Calculated properties

When a phosphorus substitutional on silicon neighboring hydrogen in an interstitial position (P_Si–H_i) in beta-Si3N4 (charge -1, spin 1/2, about C1 symmetry, nucleus: Si with 4 N at 1.74 to 1.75 Å, 3.0 Å from the atom with the most spin) is calculated with DFT-HSE06 (remark: this charge is never the stable one), the atomic spin population (Voronoi partitioning) is 0.008 electrons, the net s-electron spin within the atom's projector augmented-wave sphere is 0.003 electrons, the spin-up minus spin-down p occupation in the atom's PAW sphere is 0.003 electrons and the d-orbital spin population in the atom's PAW sphere is 0.001 electrons.

When an ordered monolayer of the thiol C11H24S (R-SH → RS* + H*, R = undecyl, H* on a surface anion) on pristine (111) face of Cu2O (packing density 4.84 molecules/nm², 3 per supercell) is calculated with rev-vdW-DF2 (remark: a non-stoichiometric surface may be more stable; the molecules pull a cation off the surface, and may etch it), the number of gauche dihedrals in the tail chains is 0 per cell, the mean number of adsorbate–substrate bonds is 2 per molecule and the mean bond length between adsorbate S and surface Cu is 2.16 Å.

We ran a collision-limit estimate on PBE0-D3(BJ) with Lindemann falloff on the gas-phase reaction Al(MeCp) → Al + MeCp (remark: not checked against measurements) and found that its log k upper limit (base 10, k in s⁻¹) at 300 °C and 100 Pa N2 is -17.0.

We ran HSE06 on r2SCAN geometries on an O atom (bonded to 2 In and 1 Ga; 2.64 Å from the defect) at interstitial H (charge -1; as H on metal; nearest metals Zn at 1.7 Å, In at 2.1 Å, Zn at 2.9 Å, In at 2.9 Å and Ga at 3.3 Å) in InGaZnO4 in a low-density amorphous state at 4.75 g/cm³ (remark: such values missed their lab check; a learned potential made the glass; usually not the lowest form at this charge) and found that its ¹⁷O quadrupole coupling C_Q (eQV_zz/h) is 5.41 MHz.

We ran optB88-vdW//rev-vdW-DF2 on the reaction cyclo[CCHCHCHCHCH]* → cyclo[CCCHCHCHCH]* + H* on Al-terminated Al3Ti(110) (remark: not checked against measurements) and found that its reaction energy for separately adsorbed reactants and products is 0.24 eV.

When the reaction Hf(N(CH3)2)2(NH3)* → Hf(N(CH3)2)(NH3)* + N(CH3)2* on Hf/N-terminated HfN(100) is calculated with optB88-vdW//rev-vdW-DF2 (remark: the same calculation in rev-vdW-DF2 missed its lab check; the program warned about an electronic state), the forward activation barrier from the adsorbed reactant is 1.39 eV.

When the gas-phase dissociative electron attachment e⁻ + SiCpH3 → SiH3⁻ + Cp is calculated with B2GP-PLYP-D3(BJ)//ωB97X-D3(BJ) (remark: not checked against measurements), the 0 K thermochemical limit for the reaction is 1.75 eV.

When fcc Ir Σ3(111)[1-10] symmetrical tilt grain boundary with F solute (solute coverage of one atom per 0.77 nm²) is calculated with RPBE (remark: only its sign in r2SCAN was checked against measurements), the change in ideal work of separation per segregant atom, Rice-Wang thermodynamic model, segregant at its most favourable site on either fracture surface (negative if embrittling) is -4.06 eV.

When O_Ti in TiSi2(131) (C54 phase, Si/Ti termination, site depth 4.6 Å) (lattice parameters a < b < c, O moves off the lattice site on relaxation) is calculated with BEEF-vdW on rescaled rev-vdW-DF2 geometries (remark: the same calculation in rev-vdW-DF2 missed its lab check on pure metals), the energy to replace one titanium atom with oxygen, using gaseous H2O minus H2 as the source and solid titanium as the sink is 3.62 eV.

We ran transition-state theory on rev-vdW-DF2//r2SCAN+rVV10 on tetrakis(dimethylamido)hafnium adsorbed on a full inhibitor layer of butanal (bound by butanal → C4H7O* + ½ H2; 4.0 per nm²), less one molecule per cell, on bare W(110) (1.48 nm² cell) (remark: not checked against measurements; with estimated vibrations) and found that its Arrhenius activation energy of molecular desorption at 250 °C is 0.82 eV, its lg(k_des/s⁻¹), molecular desorption, T = 150 °C is 9.3, its lg(k_des/s⁻¹), molecular desorption, T = 250 °C is 11.2 and its lg(k_des/s⁻¹), molecular desorption, T = 350 °C is 12.4.

We ran r2SCAN on HSE06 geometries on Cl on C's site next to a vacancy of Si in 4H-SiC [P63mc] (4H polytype, charge 0, spin 1/2, on the hexagonal site of C and the quasi-cubic site of Si, about C1 symmetry, nucleus: C with 4 Si at 1.88 to 1.90 Å, 2.91 Å from the atom with the most spin) (remark: in a test radical the isotropic part was over 25% off the all-electron value) and found that its ¹³C isotropic hyperfine parameter a_iso is 19.0 MHz and its ¹³C anisotropic hyperfine parameter b (A∥ = a + 2b) is 6.43 MHz.

We ran B3LYP-D4/C-PCM on the second intermediate in the aqueous cleavage of the Si-O bond of Si(OH)2-O in the ring Si(OH)2O(Si(OH)2O)3 (a cluster model of SiO2) by HF with H3O⁺ (3 further explicit waters, etchant at 1 mol/L, its parts already together, associative path; at this point: adduct) and found that its interatomic distance r(Si-O) for the bond to the departing group is 1.724 Å, its new Si–F bond length is 1.726 Å and its angle between the newly bound group and the leaving group at the reaction center is 173 deg.

When an isolated pair of neutral N and Pd atoms (lowest electronic state found, spin-unrestricted) is calculated with scalar-relativistic MP2 (remark: unlike r2SCAN's), the 2M_S at R = 1.1 Å is 1, the 2M_S at R = 1.2 Å is 1 and the 2M_S at R = 1.3 Å is 1.

We ran PBE0-D3(BJ)//ωB97X-D3(BJ) on the gas-phase dissociative electron attachment e⁻ + TaMe5 → TaMe4 + CH3⁻ (remark: not checked against measurements; a structure keeps a stray imaginary mode) and found that its 0 K thermochemical limit for the reaction is 2.39 eV.

We ran scalar-relativistic PBE0 on a neutral Ar atom interacting with a neutral Co atom in vacuum (most stable electronic state found, E = 0 for the dissociated atoms) (remark: not checked against measurements) and found that its pair interaction energy at an interatomic distance of 1.1 Å is 42.72 eV, its pair interaction energy at an interatomic distance of 1.2 Å is 28.28 eV, its pair interaction energy at an interatomic distance of 1.3 Å is 18.48 eV, its pair interaction energy at an interatomic distance of 1.4 Å is 12.00 eV, its pair interaction energy at an interatomic distance of 1.5 Å is 7.836 eV and its pair interaction energy at an interatomic distance of 1.6 Å is 5.209 eV.

When [Cu(H2O)4]⁺(aq) + C3H5NO2S²⁻(aq) ⇌ [Cu(C3H5NO2S)(H2O)]⁻(aq) + 3 H2O (ligand, in any protonation state: L-cysteinate) is calculated with ωB97M-V/SMD//B3LYP-D4 with 12 explicit outer waters (remark: this method missed its lab check; the method's mean absolute error on like measurements is 1.8 log units), the log K for binding at 25 °C is 12.7 and the ΔG°_rxn(25 °C) is -72.7 kJ mol⁻¹.

When Ru(0001) with adsorbed CH3N(C)CH is calculated with r2SCAN+rVV10//rev-vdW-DF2 (remark: the same calculation in rev-vdW-DF2 missed its lab check), the E_form (ref. CH4(g), NH3(g), H2(g)) is 3.38 eV.

We ran transition-state theory on optB88-vdW//r2SCAN+rVV10 on the reaction O-H* + Ru(EtCp)2 → O-Ru(EtCp)* + EtCpH (Ru(EtCp)2 = bis(ethylcyclopentadienyl)ruthenium) at a full inhibitor layer of (dimethylamino)trimethylsilane (bound by SiMe3(NMe2) + H* → SiC3H9* + C2H7N; 2.7 per nm²) on amorphous Al2O3 with 7.2 OH/nm² (1.11 nm² periodic slab, gas held at 10 Pa) (remark: not checked against measurements; a higher saddle may lie on the way; from a constrained structure, not a true saddle; one patch of a glass that a learned potential made; the slab has a lower form; with estimated vibrations) and found that its activation energy for reaction out of the adsorbed state from the Arrhenius equation at 250 °C is 3.44 eV, its log10 of the first-order rate constant for reaction of the adsorbed species, in s⁻¹, at 250 °C is -21.3 and its lg of the reactive collision probability at the surface at 250 °C is -30.5.

We ran r2SCAN-D4/SMD//B3LYP-D4 on the cleavage of the Ge–Si bond by aqueous OH⁻ in the GeHF2-SiH3 cluster model of SiGe (3 additional explicit water molecules, 1 M etchant, associative mechanism) (remark: this method missed its lab check) and found that its Gibbs free energy of the reactant complex relative to the separated reactants at 25 °C is 30.6 kJ mol⁻¹, its Gibbs energy change from the separated reactants to the first intermediate (adduct) at 25 °C is -49.1 kJ mol⁻¹, its ΔG of the second intermediate vs. separated reactants (bond broken, new group bound to the center, 25 °C) is 73.5 kJ mol⁻¹ and its Gibbs free energy of the product complex relative to the separated reactants at 25 °C is -79.1 kJ mol⁻¹.

We ran r2SCAN+rVV10 on an isolated slab of 6 cation layers cleaved from bulk rutile GeO2 (P42/mnm) along the (101) plane (2×1 supercell, 1 NH3 adsorbed on each surface per 46 Å² cell) (remark: not checked against measurements) and found that its longitudinal surface stress along the 8.81 Å edge of the surface cell (negative if compressive) is 2.30 N/m, its surface stress f⊥ (perpendicular to the 8.81 Å cell edge, positive for tension) is 2.96 N/m and its absolute shear surface stress along the 8.81 Å lattice vector is 0.27 N/m.

We ran rev-vdW-DF2//r2SCAN+rVV10 on AlEt3 adsorbed on Si0.5Ge0.5(100), with OH on each dimer's Si and H on its Ge, on alternate sides of the row (coverage 0.82 per nm², reacted: split into AlC4H11O (with OH from the surface, unbound) and C2H5 (on Si), 1 Al-C bond opened) (remark: not checked against measurements; one random arrangement of the alloy; counts from the monomer, though the vapour can be largely dimers; other products may be lower) and found that its reactive chemisorption energy, gas-phase reference (negative = exothermic) is -1.60 eV.

When a surface Hf atom (bonded to 6 O, and to N of the adsorbate; 3.2 Å below the adsorbate-free surface's top heavy atom) beside intact adsorbed trimethyl(pyrrolidino)silane on amorphous HfO2 with 6.7 OH per nm² (coverage 0.84 per nm²) is calculated with HSE06 ΔSCF on r2SCAN+rVV10 geometries (remark: its lab check passed, but had no case like this; one small patch, and a learned potential made the glass; less sure for a transition metal in a compound), the binding energy offset of the hafnium 4f7/2 photoemission peak from the substrate's own peak is 0.32 eV.

We ran PBEsol on r2SCAN geometries on Ag on Ta's site in amorphous TaN (mean over sites) (remark: not checked against measurements; a learned potential made the glass) and found that its substitution energy relative to bulk Ag and bulk Ta is 3.25 eV.

We ran PBE0-D3(BJ)//ωB97X-D3(BJ) on the gas-phase dissociative electron attachment e⁻ + PMe2Ph → PMe2 + Ph⁻ (remark: not checked against measurements) and found that its 0 K thermochemical limit for the reaction is 2.55 eV.

When the gas-phase reaction Hf(OMe)3(OEt) → HfH(OMe)3 + MeCHO is calculated with PBE0-D3(BJ)//ωB97M-V (remark: not checked against measurements; the saddle lies below the separated products), the ΔH‡_298K for a single step is 202.7 kJ mol⁻¹.

We ran RPBE//rev-vdW-DF2 on the reaction SiI3N(C(CH3)(NCH3))(CH3)* → SiI2N(C(CH3)(NCH3))(CH3)* + I* on Ni-terminated δ-Ni2Si(100) (axes b < a < c) (remark: not checked against measurements; a lower, chelated state may have been missed) and found that its reaction energy for separately adsorbed reactants and products is -1.79 eV.

We ran TASK on SrAg2Si2 [I4/mmm, #139] (remark: not checked against measurements) and found that its ballistic conductance per unit area across the (001) plane is 0.544 ×10¹⁵ S/m², its ballistic conductance per unit area across the (100) plane is 0.452 ×10¹⁵ S/m², its ballistic conductance per unit area across the (110) plane is 0.450 ×10¹⁵ S/m², its ballistic conductance per unit area across the (101) plane is 0.468 ×10¹⁵ S/m², its ballistic conductance per unit area across the (111) plane is 0.455 ×10¹⁵ S/m² and its average Sharvin conductance per unit area over all plane orientations is 0.487 ×10¹⁵ S/m².

When monoclinic (P21/c) HfO2 with Al on 12.5% of the cation sites and F on 6.25% of the anion sites (stress-free, one quasi-random Hf28Al4O60F4 cell) is calculated with r2SCAN+rVV10, the lattice parameter β of the monoclinic cell is 98.0 deg and the unit-cell volume per cation site is 33.87 Å³.

When the fragmentation of surface-bound SiHN(C(CH3)(NCH(CH3)2))(CH(CH3)2) into surface-bound SiN(C(CH3)(NCH(CH3)2))(CH(CH3)2) and one H adatom on silicon-terminated CoSi2(111) is calculated with rev-vdW-DF2 (remark: this method missed its lab check), the forward activation barrier from the adsorbed reactant is 0.87 eV.

We ran LAK on r2SCAN geometries on an O atom (bonded to 2 In and 1 Ga at 1.85 to 2.17 Å) in amorphous InGaZnO_x (In/Ga/Zn molar ratio 3/2/1) (non-defective cell, melt-quench realization 2) (remark: such values missed their lab check; a learned potential made the glass) and found that its ¹⁷O quadrupole coupling C_Q (eQV_zz/h) is 4.72 MHz.

When an In atom (bonded to 6 O; 3.09 Å from the defect) at interstitial H (charge -1; as H on metal; nearest metals Zn at 1.6 Å, Zn at 1.9 Å, Zn at 2.1 Å, Zn at 2.3 Å and Zn at 3.0 Å) in amorphous In-Ga-Zn oxide (In:Ga:Zn = 2:1:3) is calculated with HSE06 on r2SCAN geometries (remark: such values missed their lab check, which had only other elements; a learned potential made the glass; usually not the lowest form at this charge), the ¹¹⁵In C_Q is -150 MHz.

We ran PBE0-D3(BJ) on r2SCAN+rVV10 geometries on the reaction Hf-O + H2O → Hf-OH + H-O of one molecule with one Hf-O bond in amorphous phase of Hf2Si2O5N2 (at one 1.89 Å bond picked as typical, with the attacked Hf bonded to 3 O and 2 N, and the leaving O to 1 Si and 1 Hf at an angle of 157° to the bond) (remark: a learned potential made the glass; the attacked bond doesn't fully break) and found that its theoretical HOMO–LUMO gap of the transition-state cell at Γ is 5.05 eV and its theoretical Γ-point electronic gap of the cell in the reaction's final state is 5.02 eV.